Simulation summary

OFR2 predicts that Nb3Ru2Cu (P4/mmm) has a density of states within about 0.2 eV of the Fermi level of 0.967 states/eV per atom.

DFT-PBEsol predicts that BaAgGa6 (P4/mmm) has a density of states within about 0.2 eV of the Fermi level of 0.288 states/eV per atom, a shear modulus (Hill average) of 28.67 GPa, a Young's modulus (Hill average) of 74.52 GPa, an elastic constant C11 of 88.21 GPa, an elastic constant C12 of 50.50 GPa and an elastic constant C13 of 41.55 GPa.

DFT (LDA) predicts that MoRhP (P-62m) has a density of states within about 0.2 eV of the Fermi level of 0.464 states/eV per atom.

r2SCAN+SOC predicts that CaScCu2Si2 (P-3m1) has a density of states within about 0.2 eV of the Fermi level of 0.395 states/eV per atom.

BEEF-vdW predicts that Ru2Pt3 (R-3m) (+0.8% biaxial strain in the (0001) plane) has a density of states within about 0.2 eV of the Fermi level of 1.169 states/eV per atom, an energy relative to the unstrained cell of 3.074 meV/atom and a mean in-plane stress, positive in tension of 3.922 GPa.

AM05+U gives Y2BiO2 (I4/mmm) a density of states within about 0.2 eV of the Fermi level of 0.117 states/eV per atom.

GAM gives SnGe2 (Pnnm) a density of states within about 0.2 eV of the Fermi level of 0.542 states/eV per atom.

Experimentally, unstrained Mn3Ge (D0_19, P63/mmc) has an ordered moment of 2.4 μB (for Mn, 77 K, composition Mn3.4Ge). r2SCAN+rVV10 predicts that hexagonal Mn3Ge (P63/mmc) (+1.2% biaxial strain in the (11-20) plane) has a density of states within about 0.2 eV of the Fermi level of 0.750 states/eV per atom, a spin polarisation near the Fermi level of -33.52 % and a largest spin moment on one atom of 3.639 μB.